Within r2SCAN meta-GGA, a (0001)-oriented surface of Mg₂Ni₃Ga in R3̄m (top layer half a layer of Ga, then Mg) is found to have a surface energy σ of 1.7 J/m^2. Within r2SCAN meta-GGA, the (010) surface of V2FePt3 in Cmmm (ending in VPt over FePt) is found to have a mean of the two principal surface stresses (tension positive) of 2.6 N/m. Within r²SCAN with HSE06 band edges, an O interstitial in Li₄SeO₅ in C2/c is found to have a no-phonon line energy for hole trapping by the defect in charge state -1 of 2.92 eV and a Franck–Condon shift for hole capture at charge -1 of 2.43 eV. A (010)-oriented surface of RbFeS₂ in Immm (top layer S, then Rb₂Fe₂S₂, from the bulk band edges) was studied in r²SCAN+rVV10, where its valence band maximum below the vacuum level equals 5.1 eV. A random alloy of Sc0.25Hf0.75CoGe in Pnma was studied in r2SCAN meta-GGA, where its mean abs. μ_spin in Hf spheres equals 0.05 μB, its mean abs. μ_spin in Sc spheres equals 0.10 μB and its mean abs. μ_spin in Co spheres equals 0.92 μB. P-vacancy-assisted migration of P-site S in zinc-blende InP (q = 0) was studied in RPA+ on r²SCAN's orbitals (remark: r2SCAN's gap at that k-point is only 0.40 eV in one structure, and the RPA is unsure at small gaps; this method missed its lab check), where its migration energy for three-dimensional diffusion equals 2.13 eV. Within r²SCAN with HSE06 band edges, a Ba vacancy in Ba₃CdTa₂O₉ in P3̄m1 (Wyckoff 2d, x = 1/3, y = 2/3, z = 0.34) (remark: further charges may be stable) is found to have a zero-phonon line for electron capture in charge state -1 of 4.09 eV, a reorganisation energy λ for electron capture by a centre of charge -1 of 1.40 eV, a mean phonon energy Eph for capture of an electron by the -1 charge state of 50 meV, a lower bound on the HR factor for electron capture at charge -1 of 28.2, a classical electron capture barrier for charge state -1 of 1.29 eV and a PL peak position for radiative electron capture by the -1 charge state of 2.69 eV. A Ge interstitial in ilmenite-type MgGeO₃ was studied in r²SCAN with HSE06 band edges (remark: further charges may be stable), where its number of unpaired electrons per defect of charge +4 equals 0.00, its number of unpaired electrons per defect of charge +1 equals 1 and its number of unpaired electrons per defect of charge 0 equals 0.00.